Simulation summary

| Crystal | Symmetry | System | Functional | Remark | Result |
|---|---|---|---|---|---|
| (11-20) MnPbTeO6 surface | P312, no. 149 | 10.2-Å-thick slab | r2SCAN+rVV10 | not the ground state | computed energy band gap 1.43 eV |
| (010) Cu2HgSiSeTe3 surface | Cm, no. 8 | 4.3-Å-thick slab | HSEsol | doubtful: the cells may differ in a second way, such as a distortion that only some of them made, so their differences needn't come from the stated change | computed smallest valence-to-conduction band gap at the same k-point 1.804 eV |